Simulation summary

PBEsol on HSE06 geometries run on monoclinic HfO2, complex formed by Hf-site Nb and O-site N, S = 1/2 center of charge -1 and roughly C1 symmetry, on the O site coordinated by 4 Hf at 2.20 Å on average finished: net spin magnetization summed over all Hf sites = 0.11 electrons, net spin magnetization summed over all N sites = 0.02 electrons, net spin magnetization summed over all Nb sites = 0.65 electrons, net spin magnetization summed over all O sites = 0.22 electrons